[LDA (VWN)] MnNi₃Ga₂ [P3̄m1]: net magnetization = 0.64 μB per atom
[r2SCAN meta-GGA] NbCo₂Cu [P4/mmm], in the NbRh₂Cu lattice: net magnetization = 0.52 μB per atom
[HSE06 hybrid DFT] CaMnF₆ [R3̄m], in the SrMnF₆ lattice: net magnetization = 0.38 μB per atom
[MGGAC] trirutile-type nickel tantalate: net magnetization = 0.22 μB per atom
[SCAN] TiPt2Ni [P4/mmm], on the lattice of ZrPt2Ni: net magnetization = 0.00 μB per atom
[r2SCAN-L] TiNb₂Mn₃ [P4/mmm], uniaxial strain ε = -1% along [100]: net magnetization = 0.06 μB per atom
[DFT (PBEsol)] Ba₂LaNdN₂ [P4mm]: net magnetization = 0.50 μB per atom
[r2SCAN+rVV10] Co₃Ag₂Cu₃ [P3m1]: net magnetization = 0.70 μB per atom
[HSE06 hybrid DFT] Mn₂RhB₂ [Cmmm], shear strain of +3% between the [010] and [001] directions: net magnetization = 1.57 μB per atom
[DFT-LDA] CoAl₄As₄Se [R3m]: net magnetization = 0.26 μB per atom
[r2SCAN meta-GGA] V₃HfCN₃ [I4mm], in the Ti₃HfCN₃ lattice: net magnetization = 0.52 μB per atom
[PBEsol+SOC] TaVPt6 [Cmmm], +0.8% biaxial strain in the (001) plane: net magnetization = 0.09 μB per atom